First-principles data

Q: What does r2SCAN+rVV10 give for a surface O atom (bonded to Si, and to Zr of the adsorbate; 0.5 Å below the adsorbate-free surface's top heavy atom; one of 3 alike) beside the adsorbed product of the step O-H* + (O)2Zr(C5H5)(NMe2)* → (O)3Zr(C5H5)* + HNMe2 (earlier: ZrCp(NMe2)3 binds at O-H and loses NMe2 as HNMe2, then the grafted group loses NMe2 as HNMe2 to another O-H) on OH-terminated amorphous SiO2 (4.1 OH nm⁻²) (adsorbate coverage of 0.69 per nm²) (remark: one small patch, and a learned potential made the glass; the surface is metastable, as it has a lower form; the product may have lower forms)?
A: The bond distance R(O–Si) is 1.61 Å and the distance from surface O to the bonded Zr atom of the adsorbate is 2.00 Å.

Task: estimate the r2SCAN+rVV10 result for a surface O atom (bonded to Si, and to W of the adsorbate; accepting 2 H bonds from N; 0.1 Å below the adsorbate-free surface's top heavy atom) beside intact adsorbed WF6 on Si3N4(0001) (β phase, OH: 6.0 nm⁻², NH: 6.0 nm⁻²) (adsorbate coverage of 0.67 per nm²) (remark: the surface is metastable, as it has a lower form; a bond of the surface opens).
Answer: bond distance R(O–Si) 1.63 Å, distance from surface O to the bonded W atom of the adsorbate 1.96 Å and minimum H-to-acceptor distance in H-bonds accepted from nitrogen donors 1.83 Å